Computed values

When the reaction Ni(tmeda)(C2H4)Cl* → Ni(tmeda)Cl* + C2H4* on Al/Ni-terminated NiAl(110) (tmeda: tetramethylethylenediamine) is calculated with harmonic transition-state theory on RPBE//rev-vdW-DF2 (remark: a bond is so stretched that an adsorbate may be little more than its pieces; only an estimate, as no saddle converged), the log10(k1/s⁻¹), forward step, T = 200 °C is 13.0, the log10(k1/s⁻¹), forward step, T = 300 °C is 13.1 and the log10(k1/s⁻¹), forward step, T = 400 °C is 13.1.
When the surface reaction Si2H6_ads → SiH3SiH2_ads + H_ads on Mo(110) with 1.7 × 10¹⁴ cm⁻² of preadsorbed (CH3)3CN (in-plane cell area 1.75 nm²) is calculated with harmonic transition-state theory on RPBE//rev-vdW-DF2 (remark: an adsorbed state may be short-lived; only a state on top of the layer, and a chemisorbed one may have been missed; it may split as it lands; the saddle is mainly another motion than the bond's breaking; the reactant is unbound in this method, so this means little), the log10(k1/s⁻¹), forward step, T = 200 °C is 7.7, the log10(k1/s⁻¹), forward step, T = 300 °C is 8.3 and the log10(k1/s⁻¹), forward step, T = 400 °C is 8.8.